Simulation summary

* (110) LaO surface (I-43m), 10.5 Å thick film: r2SCAN+D3(BJ)-ATM average DOS within approximately ±0.2 eV of the Fermi level 0.661 states/eV per atom